Simulation summary

atomic I adsorbed on Si-terminated C54-TiSi2(111) was studied in rev-vdW-DF2 (remark: this method missed its lab check), where its binding energy to the surface (negative if bound) equals -2.46 eV and its formation energy referenced to gas-phase HI and H2 equals -1.33 eV.
XeF2 adsorbed on hydroxylated monoclinic HfO2(-111), with 2.3 terminal OH and 2.3 bridging OH per nm² (coverage 0.76 per nm², intact) was studied in ωB97M-V//r2SCAN+rVV10 (remark: not checked against measurements; at best metastable, as a reacted form is lower in r2SCAN+rVV10), where its ΔE_ads (negative means binding) equals -1.11 eV.
C2H2 on β-Si3N4(0001) with surface coverages of 6.0 NH2/nm² and 6.0 NH/nm² (0.67 intact molecules per nm²) was studied in RPBE-D3//r2SCAN+rVV10 (remark: not checked against measurements), where its ΔE_ads (negative means binding) equals -0.27 eV.
octafluorocyclobutane adsorbed on Si(100)-(2×1), with one Cl on each dimer atom (coverage 0.85 per nm², intact) was studied in r2SCAN+rVV10 (remark: not checked against measurements), where its ΔE_ads (negative means binding) equals -0.25 eV.
Cu(hfac)2 adsorbed on Al-terminated θ-CuAl2(001) precovered with 1.1 hfac per nm² (1.83 nm² cell, hfac: hexafluoroacetylacetonate) was studied in rev-vdW-DF2 (remark: this method missed its lab check on clean surfaces; the surface itself rearranges; the layer rearranges into a higher form than its reference, and a lower one may exist), where its binding energy to the surface (negative if bound) equals -5.66 eV.
CF2 adsorbed on bare Ge(100), with buckled dimers (p(2×2)) (coverage 0.78 per nm², intact) was studied in ωB97M-V//r2SCAN+rVV10 (remark: the same calculation in r2SCAN+rVV10 missed its lab check), where its ΔE_ads (negative means binding) equals -1.52 eV.
the Mo(CO)6 adsorbate on Mo(111) was studied in RPBE//rev-vdW-DF2 (remark: the same calculation in rev-vdW-DF2 missed its lab check), where its binding energy to the surface (negative if bound) equals -1.82 eV and its formation energy relative to Mo(s), CH4(g), H2O(g) and H2(g) equals 9.95 eV.
Within ωB97M-V//r2SCAN+rVV10, SiPh(OMe)3 adsorbed on dried amorphous SiO2, with strained, exposed Si and 1.4 free OH per nm² (coverage 0.69 per nm², intact) (remark: the same calculation in r2SCAN+rVV10 missed its lab check; one small patch, and a learned potential made the glass; the surface is metastable, as it has a lower form; at best metastable, as a reacted form is lower in r2SCAN+rVV10) is found to have a ΔE_ads (negative means binding) of -1.86 eV.
SiCl4/Cu(100), clean surface (0.99 intact molecules per nm²) was studied in RPA@PBEsol//r2SCAN+rVV10 (remark: not checked against measurements; at best metastable, as a reacted form is lower in r2SCAN+rVV10), where its ΔE_ads (negative means binding) equals -0.31 eV.
Within r2SCAN+rVV10, WF6 on fluorinated bixbyite In2O3(111) (3.4 bridging F/nm²) (0.56 intact molecules per nm²) (remark: not checked against measurements; at best metastable, as a reacted form is lower in r2SCAN+rVV10; a bond of the surface opens) is found to have a ΔE_ads (negative means binding) of -1.66 eV.
Within r2SCAN+rVV10, tBuCOOH adsorbed on 4H-SiC(0001), with one OH on each top Si atom (1.02 intact molecules per nm²) (remark: not checked against measurements; an idealized termination) is found to have a ΔE_ads (negative means binding) of -0.76 eV.
AlCpI2 adsorbed on Al-terminated γ-TiAl(110) was studied in r2SCAN+rVV10//rev-vdW-DF2 (remark: the same calculation in rev-vdW-DF2 missed its lab check; some starts fell apart, so it may be short-lived; the slab's lower magnetic state isn't used), where its binding energy to the surface (negative if bound) equals -1.88 eV and its formation energy relative to Al(s), CH4(g), HI(g) and H2(g) equals 2.56 eV.
Within optB88-vdW//rev-vdW-DF2, Ni(tmeda)Cl2 adsorbed on Ni-terminated δ-Ni2Si(100) (axes b < a < c) (tmeda: tetramethylethylenediamine) (remark: the same calculation in rev-vdW-DF2 missed its lab check) is found to have a binding energy to the surface (negative if bound) of -2.69 eV and a formation energy E_f with respect to solid nickel and gaseous CH4, NH3, HCl and H2 of 2.18 eV.
TMG on clean Al(111) (0.91 intact molecules per nm²) was studied in rev-vdW-DF2 (remark: the same calculation in r2SCAN+rVV10 missed its lab check; at best metastable, as a reacted form is lower in r2SCAN+rVV10), where its ΔE_ads (negative means binding) equals -0.57 eV.
Within r2SCAN+rVV10, OH on θ-TaN(0001) carrying a complete NH overlayer in the lattice sites of the next N layer (1.12 intact molecules per nm²) (remark: not checked against measurements; an idealized termination; at best metastable, as a reacted form is lower in r2SCAN+rVV10; a bond of the surface opens) is found to have a ΔE_ads (negative means binding) of -2.09 eV.
Within r2SCAN+rVV10, CoCp2 adsorbed on bare RuAl(110) (1.00 intact molecules per nm²) (remark: this method missed its lab check; partly dissociated, with a bond stretched by over 18%; at best metastable, as a reacted form is lower in r2SCAN+rVV10) is found to have a ΔE_ads (negative means binding) of -2.15 eV.